Sb2Se2Te, sheet, +1.5% biaxial strain in its plane
functional: DFT (PBE)
average nearest-neighbour interatomic distance: 2.940 Å
vertical height h between the lowest and highest atoms: 6.889 Å
distance from tellurium to the closest atom in its first coordination shell: 2.997 Å
maximum distance from Te to its first-shell neighbors: 2.997 Å

CSiSn₂ [R3m], pressure: 6 GPa
functional: DFT (LDA)
calculated band gap: 0.0 eV